[ωB97M-V//ωB97X-D3(BJ)] gas-phase dissociative electron attachment e⁻ + BCl2(OEt) → BCl(OEt) + Cl⁻ (remark: not checked against measurements): thermochemical threshold at 0 K = 1.65 eV
[CCSD(T)//ωB97X-D3(BJ)] gas-phase dissociative ionization e⁻ + GaMeF2 → GaF2 + CH3⁺ + 2 e⁻ (remark: not checked against measurements): thermochemical threshold at 0 K = 13.18 eV
[PBE0-D3(BJ)//ωB97X-D3(BJ)] gas-phase dissociative ionization e⁻ + InMe3(NCMe) → InMe2(NCMe)⁺ + CH3 + 2 e⁻, NCMe: acetonitrile (remark: not checked against measurements): thermochemical threshold at 0 K = 7.46 eV
[B2GP-PLYP-D3(BJ)//ωB97X-D3(BJ)] gas-phase dipolar dissociation e⁻ + Nb(NH2) → Nb⁺ + NH2⁻ + e⁻ (remark: not checked against measurements; an atom's spin-orbit lowering may be too small): thermochemical threshold at 0 K = 9.93 eV